Simulation summary

Q: What does HSE06+D3(BJ) give for a neutral S interstitial in TaNbMo2S8 (Pmm2, no. 25) (cell size N_atoms = 24)?
A: The density of states within about 0.4 eV of the Fermi level is 0.125 states/eV per atom.

Q: What does r²SCAN give for HfNbAg2Ge4 (Imma, no. 74)?
A: The density of states within about 0.4 eV of the Fermi level is 0.230 states/eV per atom and the energy of mixing from HfAgGe2 and NbAgGe2 in the P4/nmm structure is -6.434 meV/atom.

Q: What does r²SCAN give for a Ge substitutional on In in Au2In (Cmc21, no. 36) (site fraction 1/12)?
A: The density of states within about 0.4 eV of the Fermi level is 0.253 states/eV per atom.

Q: What does r2SCAN+D3(BJ)-ATM give for a B substitutional on C in Hf3CSb (Cmcm, no. 63) (site fraction 1/6)?
A: The density of states within about 0.4 eV of the Fermi level is 0.395 states/eV per atom.